First-principles data

r2SCAN gives monoclinic Sn2ZnBa8 (space group C2/m, No. 12) a states at the Fermi level per eV per atom of its element (Ba 5d) of 0.37, a states at the Fermi level per eV per atom of its element (Zn 3d) of 0.003, a states at the Fermi level per eV per atom of its element (Sn 5s) of 0.014 and a states at the Fermi level per eV per atom of its element (Sn 5p) of 0.10.

r2SCAN+rVV10 predicts that C6H8CoO4 (space group P2/c) has a formation energy of -0.56 eV/atom.

r2SCAN gives SrCaAgSn (space group F-43m) a formation energy of -0.54 eV/atom.

r2SCAN+rVV10 shifted to the HSE06 gap predicts that CHLiO2 (space group C2/c) has a refractive index at 589 nm (at 37° from a) of 1.46, a refractive index at 589 nm (along b) of 1.47 and a refractive index at 589 nm (at 47° from c) of 1.50.